Calculated properties

With rev-vdW-DF2, we obtain for SnGeSeTe [Pm] a ΔHf of -0.2 eV atom⁻¹.
With PBE+D3(BJ), we obtain for a sheet of ordered InSe0.5S0.5 [P3m1] (3 ML) a mean nearest-neighbour distance of 2.598 angstrom, a thickness between the outermost atoms of 21.60 angstrom and an avg. interlayer spacing of 8.164 angstrom.